tetragonal GeLaPPd (P4/nmm, tetragonal), (100) face, slab thickness = 6.2 Å by DFT-r2SCAN => mean distance to the nearest neighbour 2.462 Å, distance between the film's outermost nuclei 4.563 Å, shortest distance between two atoms 2.273 Å
MoTlOCl4, N substituting for O in a sheet, 1 in 4 by DFT-PBEsol => ionization energy 6.00 eV